Simulation summary

crystal	system	theory	remark	binding energy offset of the zinc 2p3/2 photoemission peak from the substrate's own peak [eV]	Zn 2p3/2 initial-state shift vs. the substrate line [eV]
hydroxylated (0001) surface of wurtzite ZnO with 5.6 bridging OH groups per nm²	surface Zn atom (bonded to 4 O; 1.3 Å below the adsorbate-free surface's top heavy atom; Zn-O 1.95 to 2.03 Å) beside the adsorbed product of the step OH* + AcOH → OAc* + H2O, adsorption density 0.92 nm⁻²	r2SCAN ΔSCF on r2SCAN+rVV10 geometries	the slab has an unscreened polarization field; the slab's own field lowers the top's lines by roughly 0.2 eV against the substrate's; the product may have lower forms	0.27	0.08